an isolated pair of neutral Na and Pb atoms, lowest electronic state found, relative to the separate atoms
functional: scalar-relativistic ωB97M-V
remark: not checked against measurements
pair potential V(r) at r = 0.25 Å: 8608.9 eV
pair potential V(r) at r = 0.3 Å: 5539.2 eV
pair potential V(r) at r = 0.35 Å: 3746.2 eV
pair potential V(r) at r = 0.4 Å: 2629.5 eV
pair potential V(r) at r = 0.45 Å: 1888.6 eV
pair potential V(r) at r = 0.5 Å: 1378.1 eV

yttrium–lutetium neutral-atom pair in isolation, lowest electronic state found, relative to the separated-atom limit
functional: scalar-relativistic r²SCAN
remark: not checked against measurements
pair potential V(r) at r = 0.35 Å: 9372.5 eV
pair potential V(r) at r = 0.4 Å: 6413.3 eV
pair potential V(r) at r = 0.45 Å: 4520.5 eV
pair potential V(r) at r = 0.5 Å: 3226.8 eV
pair potential V(r) at r = 0.6 Å: 1680.3 eV
pair potential V(r) at r = 0.7 Å: 945.4 eV

beryllium–germanium neutral-atom pair in isolation, lowest electronic state found, relative to the separated-atom limit
functional: scalar-relativistic PBE0
remark: not checked against measurements
pair potential V(r) at r = 0.35 Å: 736.7 eV
pair potential V(r) at r = 0.4 Å: 537.1 eV
pair potential V(r) at r = 0.45 Å: 398.8 eV
pair potential V(r) at r = 0.5 Å: 297.5 eV
pair potential V(r) at r = 0.6 Å: 168.2 eV
pair potential V(r) at r = 0.7 Å: 99.45 eV

aluminum–phosphorus neutral-atom pair in isolation, lowest electronic state found, relative to the separated-atom limit
functional: scalar-relativistic r²SCAN
remark: not checked against measurements
pair potential V(r) at r = 0.4 Å: 952.2 eV
pair potential V(r) at r = 0.45 Å: 736.1 eV
pair potential V(r) at r = 0.5 Å: 549.4 eV
pair potential V(r) at r = 0.6 Å: 308.7 eV
pair potential V(r) at r = 0.7 Å: 183.4 eV
pair potential V(r) at r = 0.8 Å: 115.2 eV

titanium–silver neutral-atom pair in isolation, lowest electronic state found, relative to the separated-atom limit
functional: scalar-relativistic MP2
remark: not checked against measurements
pair potential V(r) at r = 2.4 Å: -1.144 eV

aluminum–indium neutral-atom pair in isolation, lowest electronic state found, relative to the separated-atom limit
functional: scalar-relativistic CCSD(T)
remark: not checked against measurements
pair potential V(r) at r = 1.1 Å: 68.51 eV
pair potential V(r) at r = 1.2 Å: 45.04 eV
pair potential V(r) at r = 1.3 Å: 30.26 eV
pair potential V(r) at r = 1.4 Å: 20.61 eV
pair potential V(r) at r = 1.5 Å: 14.05 eV
pair potential V(r) at r = 1.6 Å: 9.487 eV

chromium–antimony neutral-atom pair in isolation, lowest electronic state found, relative to the separated-atom limit
functional: scalar-relativistic Hartree-Fock
remark: not checked against measurements
pair potential V(r) at r = 1.3 Å: 52.28 eV
pair potential V(r) at r = 1.4 Å: 35.26 eV
pair potential V(r) at r = 1.5 Å: 24.15 eV
pair potential V(r) at r = 1.6 Å: 16.76 eV
pair potential V(r) at r = 1.8 Å: 8.102 eV
pair potential V(r) at r = 2 Å: 3.632 eV

technetium–lead neutral-atom pair in isolation, lowest electronic state found, relative to the separated-atom limit
functional: scalar-relativistic r²SCAN
remark: not checked against measurements
pair potential V(r) at r = 0.9 Å: 466.1 eV
pair potential V(r) at r = 1 Å: 294.9 eV

an isolated pair of neutral Li and Si atoms, lowest electronic state found, relative to the separate atoms
functional: scalar-relativistic ωB97M-V
remark: not checked against measurements
pair potential V(r) at r = 0.05 Å: 8692.0 eV
pair potential V(r) at r = 0.07 Å: 5574.0 eV
pair potential V(r) at r = 0.1 Å: 3340.0 eV
pair potential V(r) at r = 0.125 Å: 2353.8 eV
pair potential V(r) at r = 0.15 Å: 1736.1 eV
pair potential V(r) at r = 0.2 Å: 1044.7 eV

strontium–bismuth neutral-atom pair in isolation, lowest electronic state found, relative to the separated-atom limit
functional: scalar-relativistic LDA
remark: not checked against measurements; lacks spin-orbit coupling, which matters here
pair potential V(r) at r = 1.1 Å: 193.1 eV
pair potential V(r) at r = 1.2 Å: 130.9 eV
pair potential V(r) at r = 1.3 Å: 89.87 eV
pair potential V(r) at r = 1.4 Å: 61.90 eV
pair potential V(r) at r = 1.5 Å: 42.67 eV
pair potential V(r) at r = 1.6 Å: 29.36 eV

osmium–lead neutral-atom pair in isolation, lowest electronic state found, relative to the separated-atom limit
functional: scalar-relativistic CCSD(T)
remark: not checked against measurements
pair potential V(r) at r = 0.45 Å: 8150.5 eV
pair potential V(r) at r = 1 Å: 365.7 eV
pair potential V(r) at r = 1.1 Å: 234.7 eV

lithium–krypton neutral-atom pair in isolation, lowest electronic state found, relative to the separated-atom limit
functional: scalar-relativistic MP2
remark: not checked against measurements
pair potential V(r) at r = 0.8 Å: 69.75 eV
pair potential V(r) at r = 0.9 Å: 48.62 eV
pair potential V(r) at r = 1 Å: 34.34 eV
pair potential V(r) at r = 1.1 Å: 24.18 eV
pair potential V(r) at r = 1.2 Å: 16.88 eV
pair potential V(r) at r = 1.3 Å: 11.69 eV

an isolated pair of neutral Rb and Ta atoms, lowest electronic state found, relative to the separate atoms
functional: scalar-relativistic r²SCAN
remark: not checked against measurements
pair potential V(r) at r = 0.8 Å: 562.6 eV
pair potential V(r) at r = 0.9 Å: 350.7 eV
pair potential V(r) at r = 1 Å: 223.9 eV

aluminum–silver neutral-atom pair in isolation, lowest electronic state found, relative to the separated-atom limit
functional: scalar-relativistic ωB97M-V
remark: not checked against measurements
pair potential V(r) at r = 1.8 Å: 1.375 eV
pair potential V(r) at r = 2 Å: -0.717 eV
pair potential V(r) at r = 2.2 Å: -1.636 eV

xenon–hafnium neutral-atom pair in isolation, lowest electronic state found, relative to the separated-atom limit
functional: scalar-relativistic r²SCAN
remark: not checked against measurements
pair potential V(r) at r = 0.4 Å: 8379.6 eV
pair potential V(r) at r = 0.45 Å: 5775.1 eV
pair potential V(r) at r = 0.5 Å: 4114.7 eV
pair potential V(r) at r = 0.6 Å: 2245.0 eV
pair potential V(r) at r = 0.7 Å: 1282.0 eV
pair potential V(r) at r = 0.8 Å: 760.6 eV

an isolated pair of neutral Mg and Mn atoms, lowest electronic state found, relative to the separate atoms
functional: scalar-relativistic r²SCAN
remark: not checked against measurements
pair potential V(r) at r = 0.15 Å: 10313.7 eV
pair potential V(r) at r = 0.2 Å: 5878.0 eV
pair potential V(r) at r = 0.25 Å: 3708.5 eV
pair potential V(r) at r = 0.3 Å: 2521.5 eV
pair potential V(r) at r = 0.35 Å: 1713.3 eV
pair potential V(r) at r = 0.4 Å: 1184.8 eV